DFT results

β-Ga2O3 [C2/m], In–vacancy defect pair (In_Ga–v_O), lowest formation energy configuration for each q by HSE06 (remark: not checked against measurements) → lowest principal elastic dipole moment at charge 0 (positive sign: defect expands the lattice) -1.4 eV, second-largest principal component of the elastic dipole tensor for charge state 0 (positive if the defect expands the lattice) 5.8 eV, P_1 in the 0 charge state (elastic dipole principal values ordered P_1 ≥ P_2 ≥ P_3, positive for dilatation of the crystal) 6.5 eV
monoclinic HfO2, C–Nb defect pair (C_O–Nb_Hf), lowest formation energy configuration for each q by r2SCAN (remark: the supercell may bias an open shell's anisotropy; not checked against measurements) → lowest principal elastic dipole moment at charge -2 and E_F = E_v (positive sign: defect expands the lattice) 3.1 eV, intermediate principal double-force moment of the defect (elastic dipole, positive = expansive), charge -2, Fermi level at the top of the valence band 5.9 eV, largest principal value of the elastic dipole tensor in charge state -2 with the Fermi level at the VBM (positive for lattice expansion) 13.8 eV
zinc-blende GaAs [F-43m], interstitial Ir, in its lowest form at each charge by r2SCAN (remark: the spin is unsure) → lowest principal elastic dipole moment at charge +1 and E_F = E_v (positive sign: defect expands the lattice) 4.7 eV, intermediate principal double-force moment of the defect (elastic dipole, positive = expansive), charge +1, Fermi level at the top of the valence band 7.4 eV, largest principal value of the elastic dipole tensor in charge state +1 with the Fermi level at the VBM (positive for lattice expansion) 15.2 eV
diamond cubic Si [Fd-3m], Ga–Pt defect pair (Ga_Si–Pt_Si), lowest formation energy configuration for each q by r2SCAN → lowest principal elastic dipole moment at charge +1 and E_F = E_v (positive sign: defect expands the lattice) 0.0 eV, intermediate principal double-force moment of the defect (elastic dipole, positive = expansive), charge +1, Fermi level at the top of the valence band 1.5 eV, largest principal value of the elastic dipole tensor in charge state +1 with the Fermi level at the VBM (positive for lattice expansion) 1.5 eV